{"compound": "HZO", "space_group": "Pc, No. 7", "system": "Sc at the Hf position, polar orthorhombic phase, Hf and Zr in alternate (001) planes, charge 0, spin 1/2, about C1 symmetry, nucleus: O with 2 Hf at 2.03 to 2.22 Å and 1 Zr at 2.16 Å, 2.58 Å from the atom with the most spin", "method": "PBEsol on HSE06 geometries", "remark": "a lower, rearranged state exists", "¹⁷O A_iso [MHz]": -9.32, "¹⁷O anisotropic hfi parameter (A∥ − a)/2 [MHz]": -19.9, "CQ(¹⁷O) [MHz]": 1.79, "N↑ − N↓ in the atom's Voronoi cell [electrons]": 0.127}
{"compound": "monoclinic hafnium oxide", "system": "S at the O position adjacent to Sc at the Hf position, charge +3, on the O site with 3 Hf at 2.04 to 2.14 Å", "method": "DFT (r2SCAN)", "Bader effective charge of an individual O atom at a distance of 1.9 Å from the defect center [e]": -1.26, "Bader effective charge of an individual O atom at a distance of 2.3 Å from the defect center [e]": -1.30, "Bader effective charge of an individual O atom at a distance of 2.4 Å from the defect center [e]": -1.34, "Bader effective charge of an individual O atom at a distance of 2.7 Å from the defect center [e]": -1.24, "Bader effective charge of an individual O atom at a distance of 2.8 Å from the defect center [e]": -1.26, "q_Bader(O) averaged over 2 atoms 2.9 Å from the defect center [e]": -1.34}
{"compound": "a single Mo adatom at a close-packed step of Al(100)", "method": "r2SCAN+rVV10", "remark": "this method missed its lab check on barriers; a lower site may have been missed; the adatom is metastable, as it's lower once it enters or rearranges the surface; it may sink or react before it hops; functionals disagree on its spin", "step-down diffusion barrier via the hopping mechanism, relative to the upper-edge site [eV]": 1.505, "step-descent barrier by exchange, from the upper step edge [eV]": 0.053}
{"compound": "otherwise unpassivated InN(10-10) surface", "system": "reaction CH3* + H* → CH4(g) (recombinative desorption) at two top atoms that face each other across a trough (In-CH3 and N-H), 1.61 nm² cell", "method": "r2SCAN+rVV10", "remark": "not checked against measurements", "reaction energy to the separated products [eV]": 1.22, "energy change of reaction up to the adsorbed products [eV]": 0.96, "E_des (product) [eV]": 0.27}
{"compound": "aluminum nitride", "system": "Hf at the Al position adjacent to Mg at the Al position, charge +1, spin 1/2, about Cs symmetry, nucleus: Al with 4 N at 1.87 to 1.91 Å, 1.91 Å from the atom with the most spin", "method": "DD-PBE0 on HSE06 geometries", "²⁷Al quadrupolar coupling constant [MHz]": 5.63, "N↑ − N↓ in the atom's Voronoi cell [electrons]": -0.004}
{"compound": "polar Pca2₁ phase of Hf0.75Zr0.25O2 with 3.12 cat.% Ge", "system": "stress-free, one quasi-random Hf23Zr8GeO64 cell, uniform polarization reversal through the tetragonal structure", "method": "DFT (r2SCAN)", "remark": "not checked against measurements", "ferroelectric switching energy barrier [meV per formula unit]": 42.8, "energy of the switched state relative to the initial state, with the dopant sites unchanged [meV per formula unit]": -1.3, "Ps along c (ΔP/2) [μC/cm²]": 47.4}
{"compound": "rutile (titanium dioxide)", "system": "Cr at the Ti position, charge +1, spin 1/2, about C1 symmetry, nucleus: O with 1 Cr at 1.90 Å and 2 Ti at 1.92 to 2.07 Å, 1.9 Å from the atom with the most spin", "method": "DD-PBE0 on HSE06 geometries", "¹⁷O A_iso [MHz]": 2.63, "¹⁷O anisotropic hfi parameter (A∥ − a)/2 [MHz]": -5.63, "CQ(¹⁷O) [MHz]": -3.07, "N↑ − N↓ in the atom's Voronoi cell [electrons]": 0.003}
{"compound": "amorphous HfOF2", "system": "top Hf atom (originally bonded to 6 F) carrying 4 I (the surface has 4 F fewer), 1.39 nm² cell", "method": "r2SCAN+rVV10", "remark": "a state may be metastable; one site of one small amorphous model", "Bader charge on Hf [e]": 2.39, "combined Bader charge of the ligands [e]": -2.12, "displacement of the Hf atom away from the surface [angstrom]": 0.78, "shortest Hf–surface bond length [angstrom]": 1.95, "number of surface atoms still bonded to the Hf atom": 2}
{"compound": "SiH3N(CH3)2 + SiCl(CH3)3 → SiH2ClN(CH3)2 + SiH(CH3)3 TS (ligand exchange, gas phase)", "system": "singlet path", "method": "ωB97X-D3(BJ)", "distance between the Si and H atoms of the bond being made [angstrom]": 1.65, "Mayer bond order of the incipient Si···H bond": 0.43}
{"compound": "reaction Ti(N(CH3)2)4* → Ti(CH3NCH2)(N(CH3)2)3* + H* on Si/Ti-terminated Ti5Si3(0001)", "method": "optB88-vdW//rev-vdW-DF2", "remark": "the same calculation in rev-vdW-DF2 missed its lab check; the program warned about an electronic state", "activation barrier relative to the adsorbed reactant [eV]": 0.73, "saddle-point energy with respect to the gaseous reactant [eV]": -2.65}
{"compound": "LiAl3", "space_group": "Pm-3m, No. 221", "system": "C at an interstitial site adjacent to an Al vacancy, in a hole beside the vacant site", "method": "LAK + defect scattering theory", "remark": "not checked against measurements", "residual resistivity per atomic percent in the dilute limit [μΩ cm per at.%]": 12.2}
{"compound": "gallium nitride", "system": "Mn at the Ga position adjacent to S at the N position, charge +1, spin 2, about Cs symmetry, nucleus: Ga with 4 N at 1.94 to 1.96 Å, 3.29 Å from the atom with the most spin, mean of 2 alike", "method": "PBEsol on HSE06 geometries", "N↑ − N↓ in the atom's Voronoi cell [electrons]": 0.011}